First-principles data

When MoPTe [R-3m] (no spin) is calculated with r2SCAN+D4, the E_f is -0.43 eV per atom.
We ran DFT-r2SCAN on AgGaAl6 [P-6m2] and found that its E_f is 0.02 eV per atom.
We ran DFT-r2SCAN on Al2W2TeO12 [Cmm2] and found that its E_f is -2.19 eV per atom.
When CsBeI3 [R3m] is calculated with DFT-r2SCAN, the E_f is -1.12 eV per atom.
When Ba2TaO3N [Immm] is calculated with r2SCAN+rVV10, the E_f is -2.78 eV per atom.
When CdGa2Se4 [R-3m] is calculated with r2SCAN+D4, the E_f is -0.66 eV per atom.
We ran DFT-r2SCAN on Tm3ScTe6 [Fdd2] and found that its E_f is -1.59 eV per atom.
We ran DFT-r2SCAN on PdAgH2 [R-3m] (spin-unpolarized) and found that its E_f is 0.02 eV per atom.